Simulation summary

When GaPd₂MgSr (space group I4̄m2) is calculated with r2SCAN, the states at the Fermi level is 0.43 per eV per atom.

We ran r2SCAN on Zr5SiSb2 (space group I4/mcm) and found that its states at the Fermi level is 0.58 per eV per atom.

We ran r2SCAN on Rh2GeAs (space group P21/m) and found that its states at the Fermi level is 0.17 per eV per atom.

When AgPd₃Ti₈ (space group P4/mmm) is calculated with r2SCAN, the states at the Fermi level is 0.61 per eV per atom.

When δ-Ni₃Sb is calculated with r2SCAN, the states at the Fermi level is 0.70 per eV per atom.

We ran r2SCAN on Au₂AgCa₄ (space group Cm) and found that its states at the Fermi level is 0.56 per eV per atom.

We ran r2SCAN on TiFe2Co5 (space group I4/mmm) and found that its states at the Fermi level is 0.81 per eV per atom.

When MnMgSc₂C (space group P4/mmm) is calculated with r2SCAN, the states at the Fermi level is 0.60 per eV per atom.

We ran r2SCAN+rVV10 on RhSr₂As (space group Amm2) and found that its states at the Fermi level is 0.32 per eV per atom.

When RhZr₄Si (space group P4/mcc) is calculated with r2SCAN, the states at the Fermi level is 0.89 per eV per atom.

When Ba4AuSb2 (space group R-3m) is calculated with r2SCAN+rVV10, the states at the Fermi level is 0.57 per eV per atom.

When YBi2Cu2O4Se2 (space group I4/mmm) is calculated with r2SCAN, the states at the Fermi level is 0.21 per eV per atom.